First-principles data

Calculations on MgScGaO4 [#160] (+4.5% [0001] uniaxial strain, lateral dimensions fixed) with DFT (LDA) yield a me* of 0.39 m_e.
With MACE-MPA-0 (machine-learned potential), we obtain for Ge3C [#156] a lowest optical phonon frequency at Γ (imaginary shown as negative) of 88.66 cm-1.
With DFT-PBEsol, we obtain for MnNi2Ge [#225] (using the MnNi2Sb cell parameters) a computed band gap Eg of 0.00 eV.
With DFT (LDA), we obtain for ordered In0.25Ga0.25Al0.5P [#8] (biaxial ε∥ = -3%, (001) plane) a me* of 0.33 m_e.
Calculations on SrNi3VO8 [R-3m] with PBE+U yield a cell length a of 5.813 Å and a unit-cell edge length c of 17.55 Å.
With DFT-PBE, we obtain for NaAuCl2 [#156] (remark: without LO-TO splitting) an ω_max(Γ) of 223 cm-1.
With AM05, we obtain for YAlN2 [#123] a bulk elastic modulus of 182 GPa.
Calculations on ordered Mo0.5W0.5Co3 [#187] with DFT-PBE yield a magnetic moment of 0.23 μ_B/atom.